Formula; Space group; System; Functional; Remark; Isotropic ⁹⁹Tc hyperfine coupling a [MHz]; Axial ⁹⁹Tc hyperfine coupling b (A∥ = a + 2b) [MHz]
diamond cubic Si; Fd-3m; Tc on Si's site, charge +1, spin 1, about Td symmetry, nucleus: Tc with 4 Si at 2.41 to 2.42 Å, part of the defect and with the most spin; DD-PBE0 on HSE06 geometries; "transition-metal guests' couplings missed their lab check; not fully relaxed; the orbital term is left out, and may be large"; -122; 0.00